First-principles data

When the (10-10) surface of FeAl3N4 in P63mc is calculated with r2SCAN meta-GGA, the surface energy is 2.01 J/m2.

When a (001)-oriented Os8Al4Ge3Si6 surface in Cc is calculated with r2SCAN meta-GGA (remark: may be polar), the surface energy is 1.94 J/m2.

In the lab, SiC (hexagonal, P63mc) shows a mean surface energy of 3 J/m². We ran r2SCAN meta-GGA on a (031)-oriented SiC surface in Pnma and found that its surface energy is 2.45 J/m2.

We ran r2SCAN+U on a (111)-oriented Mn2GeO4 surface in Pbam and found that its surface energy is 0.99 J/m2.

When a (041)-oriented Be2B3C2N7 surface in Cm is calculated with r2SCAN+rVV10, the surface energy is 1.14 J/m2.

When a (10-12)-oriented BaAu2 surface in P6/mmm is calculated with r2SCAN meta-GGA, the surface energy is 0.65 J/m2.

We ran r2SCAN meta-GGA on a (211)-oriented BeGa2SnAs4 surface in I-42m and found that its surface energy is 0.85 J/m2.

When a (11-20)-oriented NaTaO3 surface in R3c is calculated with r2SCAN meta-GGA, the surface energy is 1.42 J/m2.

We ran r2SCAN meta-GGA on the (110) surface of MgZnTe2 in Pna21 and found that its surface energy is 0.29 J/m2.

When a (110)-oriented ThSeS surface in F-43m is calculated with r2SCAN+rVV10, the surface energy is 0.72 J/m2.

We ran DFT (PBEsol) on a (213)-oriented Ba4GaAl5MoO16 surface in I-4m2 (remark: perhaps lowered by a distortion) and found that its surface energy is 1.10 J/m2.

When a (213)-oriented Mg2SnGeSb4 surface in I-4 is calculated with r2SCAN meta-GGA (remark: may be polar), the surface energy is 0.58 J/m2.

When a (100)-oriented MoRe2Os surface in Pmm2 is calculated with r2SCAN meta-GGA, the surface energy is 3.06 J/m2.

When a (001)-oriented YSb3Se6 surface in Pm is calculated with r2SCAN meta-GGA, the surface energy is 0.04 J/m2.

When a (310)-oriented PbSn3O8 surface in Immm is calculated with r2SCAN+rVV10 (remark: may be polar), the surface energy is 1.61 J/m2.

We ran r2SCAN meta-GGA on a (100)-oriented ZnBe2O3 surface in I-4m2 and found that its surface energy is 1.29 J/m2.

We ran r2SCAN meta-GGA on a (20-21)-oriented PdP surface in P63/mmc and found that its surface energy is 0.57 J/m2.

When a (13-3)-oriented CoNi2Si6 surface in C2/c (no spin) is calculated with DFT (PBEsol), the surface energy is 1.65 J/m2.

When a (210)-oriented Mg4HgCd2ZnSb16 surface in P1 is calculated with r2SCAN+rVV10, the surface energy is 0.56 J/m2.

When the (10-11) surface of Tl4(TeO3)3 in R3 is calculated with r2SCAN meta-GGA, the surface energy is 0.20 J/m2.

We ran r2SCAN+rVV10 on a (20-1)-oriented Cs2RbAsTe3 surface in C2/c and found that its surface energy is 0.26 J/m2.

We ran r2SCAN+U on a (101)-oriented orthorhombic perovskite CaMnO3 surface (remark: may be polar) and found that its surface energy is 1.46 J/m2.

When a (100)-oriented AlTiSbO6 surface in P42nm is calculated with r2SCAN meta-GGA, the surface energy is 1.28 J/m2.

When a (111)-oriented chalcopyrite ZnGeSb2 surface is calculated with r2SCAN meta-GGA (remark: may be polar), the surface energy is 0.63 J/m2.